a MoSe₂(0001)/BeTe(110) junction was studied in r2SCAN+rVV10, where its ideal work of separation equals 0.220 J/m2, its shortest film–substrate distance equals 3.66 Å and its potential step due to the interface dipole equals 0.120 eV.

the interface of InₓGa₁₋ₓAs (x = 0.4375) with AlAs₁₋ₓSbₓ (x = 0.5625) (substrate: In₀.₂₅Al₀.₇₅As(001)) was studied in HSE06 with spin–orbit coupling, where its E_c(AlAs₀.₄₃₇₅Sb₀.₅₆₂₅) - E_c(In₀.₄₃₇₅Ga₀.₅₆₂₅As) equals 0.644 eV, its E_v(In₀.₄₃₇₅Ga₀.₅₆₂₅As) - E_v(AlAs₀.₄₃₇₅Sb₀.₅₆₂₅) equals -0.105 eV, its calculated band gap E_g of In₀.₄₃₇₅Ga₀.₅₆₂₅As equals 0.743 eV and its calculated band gap E_g of AlAs₀.₄₃₇₅Sb₀.₅₆₂₅ equals 1.28 eV.

Within r2SCAN+rVV10, a VN(100)/CaS(100) junction, lattice match 2 (remark: this method failed a lab check: work of separation) is found to have an ideal work of separation of 0.655 J/m2.

Within r2SCAN+rVV10, a KCl(100)/KBrO₃(112̄0) junction is found to have an ideal work of separation of 0.238 J/m2, a shortest film–substrate distance of 2.63 Å and a potential step due to the interface dipole of -0.134 eV.

Within r2SCAN+rVV10 with HSE06 band edges, Pnma SrSnO3(010) on Pbam PbZrO3(001) is found to have an E_v(SrSnO₃) - E_v(PbZrO₃) of -0.996 eV and an E_c(SrSnO₃) - E_c(PbZrO₃) of -0.956 eV.

Within r2SCAN+rVV10, Ti₂Si (space group No. 180) (partner: Cu(111)) is found to have a W_ad on Cu(111) (r²SCAN+rVV10) of 3.94 J/m2 and a r2SCAN+rVV10 wetting ratio with Cu(111) of 1.06.

KI(100)/ScAlN₂(110) [wurtzite (10-10)], lattice match 3 was studied in r2SCAN+rVV10 with HSE06 band edges, where its E_v(KI) - E_v(ScAlN₂) equals -1.16 eV and its E_c(KI) - E_c(ScAlN₂) equals -0.662 eV.

Within BEEF-vdW against the same mixture relaxed again, Sc₂NbWC₃H (space group No. 160) (compare: mixture) is found to have a formation energy from competing phases (BEEF-vdW) of 7 meV/atom.

Within an optimally tuned hybrid (PBE-based, with a spin-orbit correction), NH₄NaLi₂Lu₃Be₂F₁₇ (space group No. 146) is found to have a calculated energy difference ΔE_g between the smallest direct and fundamental band gaps using the optimally tuned (OT) hybrid of 0.08 eV.

TaCoSi (space group No. 62) (partner: Cu(001)) was studied in r2SCAN meta-GGA, where its work of adhesion W_ad on Cu(001) (r2SCAN) equals 3.54 J/m2 and its ratio of work of adhesion to work of cohesion for the interface with Cu(001) (DFT-r2SCAN) equals 1.01.

Within r2SCAN meta-GGA, Mg₂Zn₂InNS₄ (space group No. 156) is found to have an E_form of -1.0 eV per atom.

Within r2SCAN+rVV10 with HSE06 band edges, the WTe₂/MoTe₂ vdW heterojunction (remark: this method failed a lab check: barrier for holes) is found to have an E_v(MoTe₂) - E_v(WTe₂) of -0.318 eV.

Within r2SCAN+rVV10, RuAl(110)/rhombohedral trifluoride-type AlF₃(011̄2) (remark: this method failed a lab check: a work of adhesion's change between two substrates) is found to have an ideal work of separation of 0.420 J/m2, a work of adhesion W_ad (at most 2γ_metal) of 0.417 J/m2 and an equilibrium wetting angle θ_eq of 148 °.

Within r2SCAN+rVV10, a SrO(100)/B(011̄2) junction, lattice match 2 is found to have an ideal work of separation of 1.84 J/m2 and a shortest film–substrate distance of 1.47 Å.

a NaF(100)/Na₂HgO₂(001) junction, lattice match 2 was studied in r2SCAN+rVV10, where its ideal work of separation equals 0.904 J/m2, its shortest film–substrate distance equals 2.20 Å and its potential step due to the interface dipole equals 1.07 eV.

P-3m1 MgI2(0001) on Pmmn CrSBr(001) was studied in r2SCAN+rVV10 with HSE06 band edges, where its E_v(MgI₂) - E_v(CrSBr) equals 0.247 eV and its E_c(MgI₂) - E_c(CrSBr) equals 2.65 eV.

the MoSe₂/ZrS₂ vdW heterojunction was studied in HSE06 with r2SCAN's spin-orbit shift, where its calculated band gap E_g of ZrS₂ equals 1.98 eV and its calculated band gap E_g of MoSe₂ equals 1.79 eV.

Ca in contact with GaP(110) was studied in r2SCAN with HSE06 band edges (remark: this method failed a lab check: a barrier's change between two contacts on one III–V crystal; this method failed a lab check: a barrier's change between two nitrides or other such compounds on Si or Ge), where its Φ_Bn equals 1.01 eV and its Φ_Bp equals 1.22 eV.

R-3c Al2O3(01-12) on Pnma SnSe(100), fit 2 was studied in r2SCAN+rVV10, where its ideal work of separation equals 0.479 J/m2, its shortest film–substrate distance equals 2.65 Å and its potential step due to the interface dipole equals -0.129 eV.

TaAl (space group No. 166) was studied in r2SCAN meta-GGA, where its total magnetic moment per atom equals 0.0 μB per atom.

Within r2SCAN+rVV10 with HSE06 band edges, ZnTe(110)/CuGaTe₂(110) is found to have an E_v(ZnTe) - E_v(CuGaTe₂) of -0.408 eV and an E_c(ZnTe) - E_c(CuGaTe₂) of 0.427 eV.

Within r2SCAN+rVV10 with HSE06 band edges, the Ti₈C₅(011̄2)/MgO(100) interface (remark: this method failed a lab check: a barrier's change between two metals on one substrate) is found to have a Φ_Bn of 2.30 eV and a Φ_Bp of 4.39 eV.

Within r2SCAN+rVV10 with HSE06 band edges, the Pt(100)/orthorhombic SrZrO₃(101) interface (remark: this method failed a lab check: a barrier's change between two metals on one substrate) is found to have a Φ_Bn of 2.66 eV and a Φ_Bp of 2.65 eV.

RbLuO₂(101̄4)/RbTmS₂(101̄4) was studied in r2SCAN+rVV10 with HSE06 band edges (remark: 4f levels left out), where its E_v(RbLuO₂) - E_v(RbTmS₂) equals -0.594 eV and its E_c(RbLuO₂) - E_c(RbTmS₂) equals 1.39 eV.

Pn-3m SiC2N4(110) on F-43m AlAs(110) was studied in r2SCAN+rVV10, where its ideal work of separation equals 0.772 J/m2, its shortest film–substrate distance equals 1.86 Å and its potential step due to the interface dipole equals 0.886 eV.

Within r2SCAN meta-GGA, In3SnO6 (space group R3) is found to have a volume per atom of 13 A^3/atom.

Within r2SCAN+rVV10, a WSi₂(101)/CrN(100) junction is found to have a shortest film–substrate distance of 1.81 Å and a potential step due to the interface dipole of 1.16 eV.

a MgBr₂(0001)/CsS(101) junction, lattice match 2 was studied in r2SCAN+rVV10, where its ideal work of separation equals 0.136 J/m2, its shortest film–substrate distance equals 3.63 Å and its potential step due to the interface dipole equals 0.341 eV.

Within r2SCAN+rVV10, Ti(0001)/fluorite-type CaF₂(110) is found to have an equilibrium interface separation d_eq of 2.21 Å.

Fd-3m LaRu2(100) on P212121 As2O5(100) was studied in r2SCAN+rVV10, where its shortest film–substrate distance equals 2.26 Å and its potential step due to the interface dipole equals -3.82 eV.

an Al₂TiO₅(010)/AlInP₂(100) [zincblende (110)] junction was studied in r2SCAN+rVV10, where its ideal work of separation equals 0.654 J/m2, its shortest film–substrate distance equals 1.70 Å and its potential step due to the interface dipole equals 0.542 eV.

Within r2SCAN+rVV10, a SrMoO₄(001)/Sb₂S₃(100) junction is found to have an ideal work of separation of 0.268 J/m2, a shortest film–substrate distance of 2.73 Å and a potential step due to the interface dipole of -0.0594 eV.